With LAK on r2SCAN geometries, we obtain for an O atom (of a hydroxyl; neighbours Ga at 1.87 Å (which has 4 O), Zn at 2.10 Å (4 O), Zn at 2.25 Å (4 O); H at 0.986 Å; 0.99 Å from the defect) at interstitial H (charge -1; as a hydroxyl; nearest metals Ga at 2.4 Å, Ga at 2.6 Å, Ga at 2.6 Å, Zn at 2.7 Å and Zn at 2.8 Å) in amorphous oxide with a metal composition of In:Ga:Zn = 1:1:4 (remark: such values missed their lab check; a learned potential made the glass; it may ionize in a larger cell; metals trap two of the electrons, and in HSE06 such forms are almost never as stable as charge +1; includes a lasting rearrangement of the glass) a quadrupole coupling C_Q of ¹⁷O of 5.34 MHz and a field-gradient asymmetry η of 0.89.
Calculations on an O atom (bonded to 3 In and 1 Ga; 2.67 Å from the defect) at interstitial H (charge -1; as H on metal; nearest metals Ga at 1.6 Å, Ga at 2.7 Å, Zn at 2.7 Å, Zn at 3.0 Å and Zn at 3.3 Å) in amorphous oxide with a metal composition of In:Ga:Zn = 1:2:1 with r2SCAN (remark: such values missed their lab check; a learned potential made the glass; usually not the lowest form at this charge) yield a quadrupole coupling C_Q of ¹⁷O of 2.87 MHz and a field-gradient asymmetry η of 0.34.
With r2SCAN, we obtain for an O atom (bonded to 3 Ga; 3.04 Å from the defect) at an O vacancy holding one H (charge -1; as H on metal; the missing O was bonded to 3 Ga and 1 Zn; nearest metals Ga at 1.6 Å, Ga at 1.7 Å, Ga at 2.3 Å, Zn at 2.6 Å and Ga at 3.4 Å) in amorphous Ga-Zn oxide (Ga:Zn = 5:1) (remark: such values missed their lab check; a learned potential made the glass; metals trap two of the electrons) a quadrupole coupling C_Q of ¹⁷O of 6.09 MHz and a field-gradient asymmetry η of 0.21.
With HSE06 on r2SCAN geometries, we obtain for an O atom (bonded to 2 In and 1 Ga; 3.73 Å from the defect) at interstitial H (charge +1; as a hydroxyl; nearest metals Ga at 2.4 Å, Ga at 2.5 Å, Ga at 2.5 Å, Ga at 2.6 Å and In at 3.2 Å) in amorphous In-Ga mixed oxide with a molar In-to-Ga ratio of 1:1 (remark: such values missed their lab check; a learned potential made the glass) a quadrupole coupling C_Q of ¹⁷O of 5.79 MHz.
Calculations on an O atom (bonded to 2 In and 1 Ga; 3.47 Å from the defect) at an O vacancy (charge 0; the missing O was bonded to 2 In and 1 Ga; nearest metals Ga at 1.6 Å, In at 1.7 Å, In at 2.7 Å, In at 2.9 Å and Ga at 3.4 Å) in amorphous In-Ga mixed oxide with a molar In-to-Ga ratio of 1:2 with HSE06 on r2SCAN geometries (remark: such values missed their lab check; a learned potential made the glass) yield a quadrupole coupling C_Q of ¹⁷O of 6.35 MHz.
Calculations on an O atom (bonded to 2 In and 3 Zn; 2.84 Å from the defect) at an O vacancy (charge +2; the missing O was bonded to 2 In and 2 Zn; nearest metals In at 2.4 Å, Zn at 2.5 Å, Zn at 2.7 Å, In at 2.8 Å and Zn at 2.9 Å) in amorphous In-Zn oxide (In:Zn = 1:2) with HSE06 on r2SCAN geometries (remark: such values missed their lab check; a learned potential made the glass; includes a lasting rearrangement of the glass) yield a quadrupole coupling C_Q of ¹⁷O of 3.34 MHz.
With HSE06 on r2SCAN geometries, we obtain for an O atom (bonded to 4 Zn; 3.69 Å from the defect) at an O vacancy with one H 2.6 Å away (charge -1; as H on metal; the missing O was bonded to 1 Ga and 2 Zn; the metals nearest to the vacant site are Zn at 1.4 Å, Zn at 1.5 Å, Zn at 1.8 Å, Ga at 2.5 Å and Zn at 2.9 Å) in amorphous Ga-Zn mixed oxide with a molar Ga-to-Zn ratio of 1:5 (remark: such values missed their lab check; a learned potential made the glass; it may ionize in a larger cell; metals trap two of the electrons, and in HSE06 such forms are almost never as stable as charge +1) a quadrupole coupling C_Q of ¹⁷O of 2.18 MHz.
With r2SCAN, we obtain for an O atom (bonded to 1 In and 2 Ga; 3.28 Å from the defect) at an O vacancy (charge 0; the missing O was bonded to 1 In and 2 Ga; nearest metals Ga at 1.6 Å, In at 1.7 Å, Ga at 2.8 Å, Ga at 3.2 Å and Ga at 3.6 Å) in amorphous In-Ga-Zn oxide (In:Ga:Zn = 2:3:1) (remark: such values missed their lab check; a learned potential made the glass; includes a lasting rearrangement of the glass) a quadrupole coupling C_Q of ¹⁷O of 5.58 MHz and a field-gradient asymmetry η of 0.21.